Calculated properties

Q: What does MACE-MPA-0 (machine-learned potential) give for Mg3Ag2Ga4Al2 (P-3m1)?
A: The formation energy is -0.1 eV/atom.

Task: estimate the SCAN+rVV10 result for monoclinic Na5RuO4 (C2/m) (remark: doubtful: it includes the strain energy of another functional's geometry).
Answer: formation energy -1.5 eV/atom

Q: What does GGA-PBEsol give for monoclinic YFeF6 (C2/m)?
A: The formation energy is -3.0 eV/atom.

Task: estimate the rMS-RPBEl result for Cs2UI4Br2 (I4/mmm) (remark: doubtful: it includes the strain energy of another functional's geometry).
Answer: formation energy -1.3 eV/atom